1. HfZr₂GeSe₈ (R3m), P = 4 GPa: PET-OMAD-S (machine-learned potential) atomic volume 20.1 Å³ per atom
2. gallium indium nitride (GaIn₂N₃) (P3m1): DFT (PBEsol) atomic volume 14.1 Å³ per atom
3. vanadium iron bromide (VFeBr₆), free-standing 2D crystal: DFT (r2SCAN) electron work function 6.08 eV
4. Sn₂SSe (Pmc2₁): HSE06@PBE (remark: doubtful) calculated bandgap energy 1.06 eV
5. orthorhombic perovskite barium titanate, (001) in-plane biaxial strain of +1.5%: GW (G₀W₀@PBE) calculated bandgap energy 4.02 eV [expt.: BaTiO3 (perovskite): band gap 3.2 eV (approximate, undoped)]
6. Ag-Sn compound AgSn (P4/mmm): PBE+D3(BJ) atomic volume 21.3 Å³ per atom
7. pre-perovskite lead titanate, [001] axis strained uniaxially by +2%: hybrid DFT (HSE06) calculated direct band gap 3.579 eV
8. Ga2AlPAs2 (P3m1), -2.4% uniaxial strain along [0001]: DFT (PBE) atomic volume 22.3 Å³ per atom